Relaxed structures from a DFT study of V on Al's site at the threading mixed (a+c) dislocation in AlN (P63mc)

They can include metastable forms and reference structures, such as a clean host or a free molecule. Learned potentials proposed many of the starting structures, and made any amorphous part.

The defect in the dipole's cell (Al335N336V, charge +2), relaxed in r2SCAN:
672
Lattice="18.421 -18.8895 1.8583 18.7425 18.8895 -2.6399 0 0 9.9566" pbc="T T T"
N 22.888 11.657 -1.554
N 16.705 11.737 -1.493
Al 27.499 7.232 -1.377
N 19.823 11.702 -1.442
N 15.302 14.474 -1.409
Al 25.941 9.854 -1.261
N 18.446 14.428 -1.273
N 21.54 14.38 -1.298
Al 13.5 9.93 -1.158
Al 24.439 7.21 -1.069
Al 26.076 4.581 -1.023
Al 15.114 7.198 -1.006
Al 16.656 9.915 -0.955
Al 22.874 9.874 -1.003
Al 24.457 12.521 -1.025
Al 15.14 12.633 -0.959
N 20.36 17.102 -0.996
N 17.263 17.166 -0.991
Al 18.262 7.213 -0.891
Al 21.369 7.205 -0.912
Al 19.785 9.898 -0.903
Al 31.306 1.369 -0.787
Al 27.856 2.01 -0.763
Al 16.837 4.513 -0.801
Al 19.96 4.52 -0.77
Al 23.038 4.523 -0.836
Al 18.293 12.602 -0.817
Al 21.399 12.572 -0.837
Al 34.458 0.985 -0.666
Al 24.828 1.849 -0.664
Al 18.679 1.819 -0.578
Al 21.762 1.82 -0.597
Al 16.935 15.334 -0.634
Al 20.053 15.285 -0.598
Al 23.587 -0.882 -0.376
Al 26.659 -0.813 -0.393
Al 18.88 18.009 -0.297
N 31.891 4.722 -0.18
Al 25.458 -3.575 -0.101
Al 9.432 0.452 -0.081
Al 33.458 3.705 -0.068
N 30.411 -4.288 -0.008
Al 6.539 0.774 0.043
Al 3.479 0.864 0.048
N 7.091 4.413 -0.021
Al 28.645 -3.484 0.114
Al 27.19 -6.261 0.192
Al 13.177 -3.68 0.237
N 8.839 7.098 0.301
Al 5.427 3.534 0.38
N 29.073 4.548 0.412
Al 30.357 -6.159 0.547
N 10.373 4.267 0.476
N 27.471 7.22 0.504
N 10.411 9.915 0.459
N 8.713 -4.669 0.632
Al 8.617 3.43 0.595
N 25.908 9.868 0.625
Al 11.768 -6.367 0.719
Al 7.198 6.204 0.698
N 11.969 7.114 0.65
N 7.172 -7.282 0.794
N 32.608 -1.651 0.832
V 30.639 3.733 0.828
N 24.432 7.202 0.819
N 13.522 9.946 0.759
N 26.089 4.546 0.863
Al 29.049 6.401 0.941
N 15.13 7.192 0.907
N 22.855 9.885 0.889
N 24.409 12.554 0.862
Al 10.261 -9.016 0.997
Al 10.268 -3.872 1
Al 32.186 -3.52 0.966
N 13.681 4.408 0.96
Al 10.365 6.118 1.04
N 18.273 7.211 1.013
N 21.373 7.201 0.984
N 16.66 9.933 0.953
N 19.778 9.908 0.997
N 15.136 12.691 0.953
N 27.935 1.92 1.134
N 31.184 1.858 1.056
N 16.86 4.494 1.107
N 19.983 4.507 1.131
N 23.059 4.508 1.057
Al 27.481 9.002 1.059
N 18.275 12.627 1.085
N 21.366 12.597 1.06
Al 8.742 -6.413 1.207
N 5.809 -4.579 1.157
N 34.403 1.039 1.242
N 24.871 1.824 1.236
Al 11.941 8.965 1.194
N 29.614 -0.614 1.328
N 12.499 1.606 1.324
N 15.608 1.76 1.312
N 18.707 1.801 1.325
N 21.795 1.804 1.303
Al 25.993 6.344 1.335
N 19.995 15.321 1.304
N 16.879 15.368 1.271
Al 13.56 6.253 1.414
Al 24.411 8.985 1.378
Al 13.513 11.774 1.353
N 7.78 -1.971 1.49
N 20.534 -0.906 1.536
N 23.617 -0.899 1.524
N 26.675 -0.843 1.505
Al 12.164 3.434 1.538
Al 27.611 3.701 1.452
Al 15.078 9.019 1.452
Al 21.331 8.992 1.55
Al 22.904 11.653 1.534
N 4.705 -1.838 1.59
N 11.309 -1.339 1.626
N 14.351 -0.999 1.634
N 17.444 -0.918 1.57
Al 34.212 -0.811 1.571
Al 16.718 6.313 1.593
Al 19.841 6.314 1.633
Al 22.932 6.309 1.55
Al 18.22 9.016 1.573
Al 16.684 11.733 1.578
Al 19.82 11.69 1.636
Al 15.227 14.478 1.645
N 18.835 18.054 1.6
N 22.316 -14.389 1.705
N 19.201 -14.335 1.722
Al 7.374 -3.752 1.722
N 22.358 -3.617 1.741
Al 15.325 3.58 1.715
Al 24.614 3.633 1.653
N 19.255 -3.61 1.759
N 25.491 -3.595 1.808
N 9.405 0.483 1.782
Al 29.535 1.201 1.839
Al 18.454 3.614 1.775
Al 21.551 3.613 1.756
N 33.415 3.802 1.802
Al 18.421 14.394 1.799
Al 21.526 14.356 1.785
Al 18.819 -17.981 1.929
N 16.149 -14.254 1.889
N 20.937 -11.684 1.873
N 24.083 -11.737 1.929
N 22.557 -9.018 1.938
N 20.95 -6.313 1.882
N 24.075 -6.321 1.921
N 16.179 -3.633 1.868
Al 31.226 -1.114 1.912
N 6.545 0.814 1.933
N 3.487 0.894 1.946
Al 23.364 0.916 1.945
Al 26.442 0.976 1.887
N 17.846 -11.635 1.982
N 19.442 -8.985 1.965
N 17.854 -6.3 1.968
Al 4.38 -3.647 1.967
N 28.67 -3.481 2.013
Al 14.127 0.832 2.007
Al 17.198 0.898 1.991
Al 20.281 0.907 1.977
Al 32.971 2.031 2
N 16.358 -8.965 2.144
N 25.701 -9.029 2.059
N 27.222 -6.266 2.101
N 13.152 -3.761 2.105
Al 17.278 17.12 2.075
Al 20.348 17.071 2.079
Al 20.73 -15.298 2.205
N 14.784 -6.338 2.195
Al 19.022 -1.799 2.212
Al 22.104 -1.801 2.189
Al 25.187 -1.773 2.201
Al 28.243 -1.666 2.199
Al 11.167 0.52 2.17
Al 17.67 -15.255 2.286
N 14.788 -11.584 2.272
Al 15.948 -1.821 2.284
Al 9.472 -1.478 2.325
Al 6.329 -1.021 2.268
Al 3.225 -0.928 2.318
N 5.446 3.569 2.287
Al 22.479 -12.618 2.422
Al 20.822 -4.504 2.383
Al 23.939 -4.503 2.407
Al 12.895 -1.969 2.393
Al 19.385 -12.575 2.453
Al 20.993 -9.899 2.515
N 13.275 -8.971 2.473
Al 19.415 -7.191 2.531
Al 22.513 -7.211 2.499
N 30.401 -6.138 2.467
Al 17.748 -4.497 2.459
N 8.63 3.433 2.485
N 30.477 4.024 2.478
Al 17.916 -9.864 2.629
Al 24.11 -9.933 2.557
Al 25.649 -7.204 2.605
N 11.717 -6.346 2.598
Al 27.111 -4.431 2.556
Al 8.181 1.591 2.64
Al 5.097 1.74 2.645
Al 2.009 1.8 2.645
N 7.226 6.224 2.607
Al 16.339 -12.513 2.658
N 11.74 -11.601 2.719
Al 16.356 -7.185 2.703
Al 14.721 -4.544 2.659
Al 27.249 -9.954 2.751
N 10.14 -3.668 2.772
N 28.985 6.375 2.816
Al 14.862 -9.823 2.901
N 10.211 -9.001 2.878
Al 28.796 -7.133 2.866
N 32.09 -3.371 2.879
Al 32.123 4.746 2.851
N 27.434 8.979 2.945
Al 13.302 -7.196 3.025
Al 7.098 4.372 3.042
N 10.421 6.123 2.962
Al 13.333 -12.411 3.105
N 8.687 -6.368 3.086
Al 11.701 -4.552 3.108
Al 30.402 -4.317 3.057
N 11.976 8.96 3.11
N 25.951 6.311 3.221
Al 11.796 -9.835 3.297
N 27.581 3.693 3.304
N 13.588 6.241 3.324
N 24.377 8.965 3.267
N 13.54 11.792 3.268
N 12.144 3.447 3.429
N 22.9 6.281 3.445
Al 8.811 7.083 3.362
N 15.095 9.021 3.362
N 21.314 8.985 3.446
N 22.887 11.657 3.424
Al 10.263 -7.243 3.462
N 34.209 -0.76 3.47
N 24.575 3.593 3.545
N 16.715 6.301 3.498
N 19.822 6.297 3.533
N 18.218 9.017 3.476
Al 10.384 9.903 3.521
N 19.82 11.704 3.536
N 16.695 11.755 3.485
N 7.273 -3.67 3.588
N 31.293 -0.561 3.643
N 15.305 3.561 3.621
Al 10.423 4.293 3.562
Al 29.082 4.696 3.582
Al 27.493 7.252 3.608
N 15.258 14.534 3.567
Al 8.829 -4.625 3.75
N 29.547 1.327 3.728
N 18.425 3.589 3.678
N 21.515 3.582 3.655
Al 11.951 7.12 3.711
Al 25.938 9.86 3.718
N 18.44 14.431 3.704
N 21.538 14.38 3.68
N 18.81 -17.946 3.83
N 23.332 0.88 3.846
N 26.435 0.953 3.784
Al 13.5 9.935 3.821
Al 7.218 -7.261 3.89
N 4.31 -3.603 3.859
N 14.101 0.798 3.903
N 17.166 0.865 3.89
N 20.245 0.874 3.878
N 32.976 2.039 3.873
Al 24.438 7.212 3.91
Al 32.682 -1.632 4.044
N 11.148 0.551 4.045
Al 13.658 4.449 4.021
Al 26.073 4.586 3.962
Al 15.114 7.201 3.972
Al 16.652 9.924 4.021
Al 22.873 9.875 3.975
Al 24.455 12.522 3.953
Al 15.127 12.662 4.011
N 20.365 17.102 3.981
N 17.277 17.171 3.98
N 20.74 -15.273 4.107
N 18.983 -1.832 4.111
N 22.072 -1.833 4.09
N 25.167 -1.802 4.103
N 28.244 -1.685 4.083
Al 23.041 4.523 4.143
Al 18.261 7.216 4.086
Al 21.369 7.205 4.066
Al 19.783 9.899 4.075
Al 21.398 12.572 4.141
N 17.664 -15.227 4.18
N 15.908 -1.861 4.18
N 9.416 -1.38 4.226
N 6.268 -0.968 4.17
N 3.167 -0.882 4.218
Al 27.896 2.027 4.198
Al 16.838 4.514 4.177
Al 19.961 4.52 4.209
Al 18.29 12.606 4.162
N 19.379 -12.56 4.349
N 22.489 -12.596 4.325
Al 5.823 -4.6 4.254
N 20.795 -4.526 4.283
N 23.93 -4.52 4.314
N 12.876 -2.023 4.272
Al 34.467 0.987 4.299
Al 31.379 1.236 4.284
Al 24.84 1.851 4.315
Al 16.935 15.346 4.344
N 20.985 -9.892 4.415
N 19.389 -7.201 4.427
N 22.506 -7.217 4.403
N 17.706 -4.526 4.352
Al 12.5 1.672 4.394
Al 15.59 1.791 4.387
Al 18.681 1.82 4.4
Al 21.766 1.821 4.381
Al 20.053 15.286 4.38
N 16.318 -12.498 4.545
N 17.891 -9.861 4.521
N 24.122 -9.925 4.465
N 25.664 -7.209 4.518
N 14.66 -4.581 4.543
N 27.125 -4.448 4.472
Al 29.552 -0.503 4.451
N 8.128 1.654 4.531
N 1.96 1.842 4.545
N 5.052 1.786 4.544
Al 17.335 -17.035 4.556
N 16.313 -7.199 4.591
Al 7.729 -2.044 4.588
Al 17.424 -0.893 4.647
Al 20.506 -0.888 4.614
Al 23.584 -0.881 4.604
Al 26.647 -0.806 4.599
N 27.279 -9.957 4.668
Al 4.68 -1.871 4.667
Al 11.282 -1.215 4.72
Al 14.337 -0.953 4.709
N 31.871 4.652 4.698
Al 18.891 18.012 4.683
Al 19.253 -14.37 4.804
Al 22.345 -14.418 4.779
N 14.823 -9.826 4.786
N 28.837 -7.136 4.784
Al 19.238 -3.591 4.838
Al 22.331 -3.601 4.814
N 13.244 -7.225 4.908
Al 25.458 -3.572 4.878
Al 9.432 0.453 4.896
Al 33.428 3.695 4.895
Al 16.255 -14.291 4.988
N 13.305 -12.41 4.968
Al 24.081 -11.75 4.999
Al 20.958 -11.696 4.952
Al 19.456 -8.979 5.048
Al 22.553 -9.016 5.013
Al 20.941 -6.3 4.96
Al 24.054 -6.31 4.995
N 11.617 -4.63 4.977
N 30.4 -4.278 4.957
Al 16.177 -3.602 4.953
Al 6.539 0.774 5.021
Al 3.479 0.864 5.026
N 7.09 4.413 4.958
Al 17.895 -11.643 5.068
Al 25.68 -9.032 5.127
Al 17.861 -6.282 5.053
Al 28.649 -3.486 5.106
N 11.75 -9.862 5.177
Al 16.395 -8.949 5.237
Al 27.191 -6.257 5.171
Al 13.178 -3.679 5.215
N 10.205 -7.276 5.341
Al 14.807 -6.308 5.29
N 8.839 7.099 5.279
Al 14.883 -11.567 5.384
Al 5.427 3.534 5.359
N 29.064 4.597 5.424
N 10.412 9.917 5.437
Al 30.359 -6.14 5.525
N 10.373 4.267 5.454
N 27.474 7.226 5.489
Al 13.325 -8.962 5.566
N 8.713 -4.664 5.611
Al 8.617 3.43 5.573
N 11.969 7.114 5.628
N 25.909 9.869 5.604
Al 11.768 -6.363 5.698
Al 7.198 6.204 5.676
N 13.523 9.945 5.737
Al 11.813 -11.586 5.819
N 7.171 -7.278 5.772
Al 30.633 3.76 5.831
N 26.077 4.552 5.841
N 24.43 7.205 5.797
N 24.41 12.554 5.841
N 32.625 -1.566 5.906
N 13.681 4.408 5.939
Al 29.052 6.391 5.937
N 15.13 7.191 5.885
N 16.663 9.928 5.929
N 22.855 9.885 5.867
N 15.151 12.68 5.921
Al 10.26 -9.006 5.977
Al 10.268 -3.867 5.981
N 23.057 4.507 6.036
Al 10.365 6.119 6.018
N 18.273 7.209 5.99
N 21.373 7.2 5.962
Al 27.483 9.003 6.041
N 19.779 9.907 5.975
N 21.367 12.597 6.038
N 5.809 -4.577 6.136
Al 32.191 -3.417 6.068
N 27.922 1.946 6.082
N 16.86 4.494 6.085
N 19.982 4.506 6.109
N 18.278 12.627 6.065
Al 8.741 -6.409 6.186
N 34.452 1.056 6.209
N 31.345 1.478 6.168
N 24.87 1.823 6.212
Al 11.941 8.965 6.172
N 16.895 15.37 6.249
N 29.557 -0.563 6.308
N 12.499 1.606 6.303
N 15.608 1.76 6.291
N 18.707 1.801 6.303
N 21.795 1.803 6.281
Al 25.992 6.346 6.313
Al 13.522 11.774 6.327
N 20.002 15.322 6.28
Al 27.63 3.735 6.408
Al 13.56 6.253 6.392
Al 15.08 9.017 6.429
Al 24.411 8.985 6.356
N 17.295 -16.993 6.452
N 7.78 -1.969 6.468
N 17.444 -0.919 6.549
N 20.533 -0.907 6.515
N 23.616 -0.901 6.504
N 26.677 -0.844 6.494
Al 12.164 3.434 6.516
Al 22.932 6.308 6.529
Al 21.332 8.992 6.528
Al 22.905 11.653 6.512
N 4.707 -1.837 6.568
N 11.308 -1.341 6.604
N 14.35 -0.999 6.612
Al 34.267 -0.782 6.577
Al 24.615 3.633 6.633
Al 16.718 6.312 6.571
Al 19.842 6.312 6.611
Al 18.222 9.013 6.551
Al 16.69 11.724 6.553
Al 19.823 11.689 6.614
Al 15.268 14.449 6.637
N 18.836 18.053 6.58
N 22.316 -14.389 6.683
N 19.198 -14.338 6.7
Al 7.373 -3.75 6.7
N 19.254 -3.612 6.738
N 22.357 -3.618 6.719
Al 31.315 -0.491 6.714
Al 15.325 3.58 6.693
Al 21.551 3.612 6.734
N 16.179 -3.634 6.847
N 25.49 -3.596 6.786
N 9.406 0.484 6.76
Al 18.454 3.613 6.753
N 33.392 3.802 6.763
Al 18.431 14.395 6.778
Al 21.53 14.356 6.763
Al 18.819 -17.98 6.904
N 16.146 -14.266 6.87
N 20.936 -11.685 6.851
N 24.082 -11.737 6.908
N 19.44 -8.987 6.944
N 22.557 -9.018 6.916
N 17.852 -6.303 6.948
N 20.949 -6.314 6.86
N 24.075 -6.322 6.9
Al 4.38 -3.647 6.945
N 6.546 0.815 6.911
N 3.491 0.895 6.925
Al 23.364 0.915 6.923
Al 26.445 0.984 6.862
Al 29.482 1.282 6.865
N 17.842 -11.639 6.959
N 25.7 -9.029 7.037
N 28.673 -3.486 7
Al 14.127 0.831 6.986
Al 17.198 0.898 6.969
Al 20.281 0.907 6.956
Al 33.027 2.027 7.009
N 16.354 -8.973 7.125
N 27.223 -6.266 7.08
N 13.152 -3.762 7.083
Al 11.168 0.52 7.148
Al 17.273 17.122 7.063
Al 20.348 17.071 7.058
Al 20.729 -15.299 7.184
N 14.784 -6.34 7.174
Al 19.021 -1.8 7.19
Al 22.104 -1.802 7.168
Al 25.191 -1.773 7.182
Al 28.28 -1.657 7.183
Al 6.329 -1.02 7.246
Al 17.667 -15.258 7.271
N 14.783 -11.604 7.265
Al 15.948 -1.823 7.263
Al 9.471 -1.475 7.303
Al 3.228 -0.927 7.297
N 5.446 3.57 7.266
Al 19.384 -12.577 7.432
Al 22.479 -12.618 7.401
N 13.277 -8.974 7.45
N 30.408 -6.133 7.448
Al 17.747 -4.499 7.438
Al 20.821 -4.505 7.361
Al 23.939 -4.503 7.385
Al 12.894 -1.97 7.372
Al 20.992 -9.899 7.494
Al 24.11 -9.933 7.535
Al 19.414 -7.193 7.51
Al 22.513 -7.212 7.478
Al 27.113 -4.429 7.534
N 8.63 3.434 7.463
Al 16.338 -12.525 7.642
Al 17.914 -9.868 7.609
Al 25.65 -7.203 7.583
N 11.719 -6.348 7.577
Al 14.721 -4.546 7.638
Al 8.182 1.592 7.619
Al 5.099 1.74 7.623
Al 2.014 1.801 7.625
N 30.51 3.694 7.628
N 7.226 6.224 7.585
N 11.745 -11.608 7.695
Al 27.25 -9.953 7.729
Al 16.354 -7.19 7.683
Al 28.8 -7.13 7.841
N 10.141 -3.67 7.753
N 28.99 6.341 7.82
Al 14.855 -9.839 7.885
N 10.216 -9.004 7.858
N 32.156 -3.419 7.947
Al 32.021 4.645 7.858
N 10.421 6.122 7.94
N 27.436 8.968 7.925
Al 13.302 -7.201 8.003
Al 30.425 -4.315 8.046
Al 7.098 4.372 8.02
Al 13.315 -12.491 8.059
N 8.689 -6.369 8.065
Al 11.702 -4.554 8.086
N 11.976 8.958 8.088
N 25.946 6.308 8.199
N 24.377 8.964 8.245
N 13.545 11.785 8.245
Al 11.801 -9.848 8.275
N 27.565 3.679 8.285
N 13.588 6.24 8.303
Al 8.811 7.082 8.34
N 15.097 9.017 8.34
Al 10.265 -7.246 8.44
N 12.144 3.446 8.408
N 22.899 6.281 8.424
N 21.315 8.984 8.424
N 34.218 -0.749 8.456
N 24.569 3.593 8.527
Al 10.423 4.293 8.54
Al 29.146 4.596 8.46
N 16.715 6.3 8.476
N 19.822 6.295 8.511
N 18.222 9.011 8.455
Al 10.383 9.9 8.499
N 7.274 -3.67 8.566
N 31.319 -0.459 8.57
N 15.305 3.56 8.599
N 21.513 3.581 8.634
Al 8.83 -4.626 8.727
N 29.444 1.253 8.728
N 18.424 3.589 8.657
Al 11.951 7.118 8.689
N 18.823 -17.943 8.807
N 4.312 -3.603 8.837
N 23.323 0.877 8.824
N 26.406 0.945 8.764
Al 7.219 -7.261 8.869
Al 32.626 -1.638 8.902
N 14.101 0.797 8.881
N 17.165 0.864 8.868
N 20.242 0.873 8.856
N 33.008 2.076 8.88
N 11.148 0.55 9.023
Al 13.658 4.448 9
N 20.74 -15.271 9.086
N 18.983 -1.834 9.089
N 22.072 -1.835 9.069
N 25.171 -1.808 9.083
N 28.268 -1.702 9.08
N 6.269 -0.968 9.148
N 17.662 -15.223 9.165
Al 5.824 -4.6 9.232
N 15.908 -1.862 9.159
N 9.416 -1.38 9.204
N 3.168 -0.881 9.197
N 19.377 -12.558 9.327
N 22.488 -12.595 9.303
N 17.705 -4.529 9.331
N 20.794 -4.527 9.261
N 23.93 -4.522 9.293
N 12.876 -2.024 9.251
N 20.984 -9.892 9.393
N 24.121 -9.926 9.443
N 19.388 -7.203 9.406
N 22.506 -7.218 9.382
Al 29.609 -0.523 9.393
Al 12.5 1.671 9.373
Al 15.589 1.79 9.365
Al 17.354 -17.031 9.541
N 16.315 -12.504 9.525
N 17.888 -9.865 9.5
N 25.663 -7.21 9.496
N 14.659 -4.584 9.522
N 27.124 -4.454 9.451
N 8.128 1.654 9.51
N 1.96 1.842 9.525
N 5.052 1.786 9.523
N 27.279 -9.958 9.645
N 16.309 -7.206 9.571
Al 7.729 -2.044 9.566
Al 4.681 -1.871 9.646
Al 17.424 -0.894 9.626
Al 20.506 -0.889 9.592
Al 11.282 -1.215 9.699
Al 14.336 -0.954 9.688
Al 19.251 -14.367 9.783
Al 22.345 -14.417 9.757
N 14.812 -9.848 9.768
N 28.836 -7.139 9.76
Al 19.237 -3.593 9.816
Al 22.331 -3.602 9.793
N 13.275 -12.494 9.945
Al 20.957 -11.695 9.93
N 13.243 -7.233 9.888
Al 20.94 -6.302 9.938
Al 16.177 -3.604 9.932
Al 16.229 -14.296 9.959
Al 24.08 -11.75 9.977
Al 17.889 -11.646 10.048
Al 19.454 -8.981 10.026
Al 22.552 -9.017 9.991
Al 17.858 -6.286 10.031
Al 24.053 -6.311 9.973
N 11.618 -4.635 9.955
Al 25.679 -9.033 10.105
N 11.752 -9.882 10.157
Al 16.386 -8.961 10.213
Al 14.852 -11.604 10.344
N 10.207 -7.283 10.32
Al 14.805 -6.312 10.268
Al 13.321 -8.972 10.545
Al 11.808 -11.613 10.795
N 17.296 -16.993 11.441
